compound	system	functional	remark	result
CH3NH2 adsorbed on Al-terminated Al3Ti(110)	-	rev-vdW-DF2	-	adsorption-induced change in zero-point energy 0.08 eV; adsorbate net charge from Bader charge analysis -0.07 e; change in work function due to adsorption of one adsorbate per 1.4 nm² -0.74 eV; top harmonic vibrational frequency of the adsorbed species 3373 cm-1
NiCl2 adsorbed on Si-terminated NiSi2(111)	-	rev-vdW-DF2	-	adsorption-induced change in zero-point energy 0.01 eV; adsorbate net charge from Bader charge analysis -1.03 e; change in work function due to adsorption of one adsorbate per 1.15 nm² 0.31 eV; top harmonic vibrational frequency of the adsorbed species 256 cm-1
EtCpH adsorbed on Al/Ni-terminated NiAl(110)	EtCpH: 1-ethylcyclopentadiene	rev-vdW-DF2	-	adsorption-induced change in zero-point energy 0.01 eV; adsorbate net charge from Bader charge analysis -0.24 e; change in work function due to adsorption of one adsorbate per 0.94 nm² -0.98 eV; top harmonic vibrational frequency of the adsorbed species 3101 cm-1
BH₂OC(CF₃)(CHC(CF₃)(O)) adsorbate on Ir(111)	-	rev-vdW-DF2	a bond is so stretched that an adsorbate may be little more than its pieces; some starts fell apart, so it may be short-lived	adsorption-induced change in zero-point energy -0.18 eV; adsorbate net charge from Bader charge analysis -0.72 e; change in work function due to adsorption of one adsorbate per 1.61 nm² 0.14 eV; top harmonic vibrational frequency of the adsorbed species 3052 cm-1
adsorbed N(CH₃)₃ on Al-terminated RuAl(100)	-	rev-vdW-DF2	-	adsorption-induced change in zero-point energy 0.06 eV; adsorbate net charge from Bader charge analysis -0.15 e; change in work function due to adsorption of one adsorbate per 1.07 nm² -0.85 eV; top harmonic vibrational frequency of the adsorbed species 3020 cm-1
atomic I adsorbed on Si-terminated PtSi(011) (axes b < a < c)	-	rev-vdW-DF2	-	adsorption-induced change in zero-point energy 0.02 eV; adsorbate net charge from Bader charge analysis -0.43 e; change in work function due to adsorption of one adsorbate per 1.58 nm² 0.01 eV; top harmonic vibrational frequency of the adsorbed species 142 cm-1
Al(acac)(CH₃)₂ on the Co(0001) surface	acac: acetylacetonate	rev-vdW-DF2	-	adsorption-induced change in zero-point energy -0.06 eV; adsorbate net charge from Bader charge analysis -0.81 e; change in work function due to adsorption of one adsorbate per 1.33 nm² -0.58 eV; top harmonic vibrational frequency of the adsorbed species 3017 cm-1
H₂O adsorbed on the Mo(321) surface	-	rev-vdW-DF2	-	adsorption-induced change in zero-point energy 0.07 eV; adsorbate net charge from Bader charge analysis -0.04 e; change in work function due to adsorption of one adsorbate per 1.11 nm² -0.23 eV; top harmonic vibrational frequency of the adsorbed species 3586 cm-1